NH2/NH-terminated β-Si3N4(10-10) (4.5 NH2 nm⁻², 4.5 NH nm⁻²), band of the antisymmetric N-H stretch of hydrogen-bonded NH2 bonded to Si (6 modes per cell) at the reacting site before the step N-H* + HfCl4 → N-HfCl3* + HCl, cell area 1.3 nm²
functional: rev-vdW-DF2
avg. bond length (stretching bonds): 1.025 Å

hydroxylated (001) face of monoclinic-phase HfO2 with bridge-bonded OH at an areal density of 7.6 nm⁻², band of the O-H stretch of hydrogen-bonded OH bonded to two Hf (the highest in wavenumber of 3 such; one mode per cell) at the reacting site before the step O-H* + (O)2HfCl2* → (O)3HfCl* + HCl (earlier: HfCl4 binds at O-H and loses Cl as HCl, then the grafted group loses Cl as HCl to another O-H; one surface proton had also moved), cell area 1.1 nm²
functional: PBEsol
avg. bond length (stretching bonds): 1.009 Å

low-cristobalite SiO2(101) (single-silanol coverage: 4.9 nm⁻²), band of the O-H stretch of OH bonded to Si (one mode per cell) at the reacting site after the step O-HfCl3* + H2 → O-HfHCl2* + HCl (earlier: HfCl4 binds at O-H and loses Cl as HCl), cell area 1.6 nm²
functional: r2SCAN+rVV10
remark: the product may have lower forms
avg. bond length (stretching bonds): 0.963 Å
interatomic force constant along the bond axis, from the Cartesian Hessian: 49.3 eV/Å²

O/Mo(110) (2×1), 0.5 ML in threefold hollow sites, band of the C-H stretch of CH3 bonded to N (the higher in wavenumber of 2 such; one mode per cell) at the reacting site after the step SiMe3(NMe2) → SiMe3* + NMe2*, cell area 1.1 nm²
functional: rev-vdW-DF2
remark: the product may have lower forms
avg. bond length (stretching bonds): 1.107 Å

H/Si(100)-(2×1) at 1 ML coverage (one H on each dimerized Si), band of the Mo-Si stretch of Si bonded to Mo and three Si (mixed with the motion of the slab's own bonds; one mode per cell) at the reacting site after the step Si-H* + Mo(NtBu)2(NMe2)2 → Si-Mo(NtBu)2(NMe2)* + HNMe2, cell area 1.2 nm²
functional: PBEsol
remark: the product may have lower forms
avg. bond length (stretching bonds): 2.621 Å

amorphous InGaZnO4 with 6.9 OH/nm², band of the Ga-O stretch of OH bonded to Ga (mixed with the bend of OH bonded to two Zn; the lower in wavenumber of 2 such; 2 modes per cell) at the reacting site before the step O-H* + AlMe3 → O-AlMe2* + CH4, cell area 1.2 nm²
functional: rev-vdW-DF2
remark: one small patch, and a learned potential made the glass
avg. bond length (stretching bonds): 1.840 Å

Ir(111) with 0.25 ML of O in fcc hollows, (2×2), band of the O-H stretch of weakly hydrogen-bonded OH bonded to two Ir (one mode per cell) at the reacting site after the step Ru(EtCp)2 → C14H17Ru* + H* (Ru(EtCp)2 dissociates at a C-H bond of an ethyl's CH3), cell area 1.0 nm²
functional: r2SCAN+rVV10
remark: the product may have lower forms
avg. bond length (stretching bonds): 0.972 Å
interatomic force constant along the bond axis, from the Cartesian Hessian: 44.9 eV/Å²
H-bond contact distance between H and C: 2.46 Å

clean (0001) face of α-phase Al2O3, band of the Al-O stretch of O bonded to three Al and Hf (mixed with the antisymmetric Al-O stretch of O bonded to three Al and Hf; Hf-O stretch of O bonded to three Al and Hf; one mode per cell) at the reacting site after the step HfCl4 → HfCl3* + Cl*, cell area 1.4 nm²
functional: PBEsol
remark: other bonds also changed, which the equation doesn't show; the product may have lower forms
avg. bond length (stretching bonds): 1.855 Å

adsorbate-free Rh(111), band of the antisymmetric N-C stretch of CH3 bonded to N (mixed with the rock of CH3 bonded to N; the lower in wavenumber of 2 such; one mode per cell) at the reacting site before the step NMe2* + H* → HNMe2 (earlier: HNMe2 dissociates at a bond to H), cell area 1.0 nm²
functional: PBEsol
avg. bond length (stretching bonds): 1.460 Å

adsorbate-free Ru(0001), band of the symmetric Ru-Si stretch of Si bonded to three Ru (one mode per cell) at the reacting site after the step SiH2* → SiH* + H* (earlier: SiH4 dissociates at its bond to H, then the fragment gives H to the face), cell area 1.0 nm²
functional: PBEsol
remark: one H had left the Si atom beforehand, which the equation doesn't show; the product may have lower forms
avg. bond length (stretching bonds): 2.339 Å